DFT results

An In atom (bonded to 4 O; to 5 O without the defect; 2.52 Å from the defect) at an O vacancy (charge +2; the missing O was bonded to 3 In and 1 Ga; nearest metals Ga at 2.1 Å, In at 2.3 Å, In at 2.4 Å, In at 2.5 Å and Zn at 3.1 Å) in amorphous InGaZnO4 was studied in LAK on r2SCAN geometries (remark: such values missed their lab check, which had only other elements; a learned potential made the glass; includes a lasting rearrangement of the glass), where its ¹¹⁵In quadrupolar coupling constant C_Q equals 303 MHz.
Within DFT-HSE06, a La_Sn center in rutile SnO2 (P4_2/mnm) (remark: a lower state may be missing; the carriers may be the host's own; a charge may not be stable; a further charge may be stable; not checked against measurements) is found to have a maximum stable charge state of 1 e.
AlMe3 adsorbed on Co(0001), with a full layer of H in fcc hollows (coverage 1.19 × 10¹⁴ cm⁻², molecular state) was studied in r2SCAN+rVV10 (remark: not checked against measurements), where its adsorption energy referenced to ½ (AlMe3)2 equals -0.03 eV.
the ligand-exchange pathway from ScCl3 + SiH2Cl2 to ScHCl2 + SiHCl3 in the gas phase was studied in CCSD(T)//ωB97X-D3(BJ) (remark: not checked against measurements), where its ΔH_r(T = 298 K) equals 132.1 kJ/mol.